HISS gives the (001) face of Ag8Sn intermetallic [I4/mmm] (film thickness 6.1 Å) a calculated band gap of 0.00 eV. HISS gives a sheet of HPbOI [C2/m] (3 layers) a calculated band gap of 3.15 eV. rMS-RPBEl gives Sc6AsP2Sb2Bi [C2/m] a calculated band gap of 0.00 eV. GGA-PBEsol gives alpha-gallium dibromide(001) (film thickness 15.0 Å) a calculated band gap of 2.62 eV.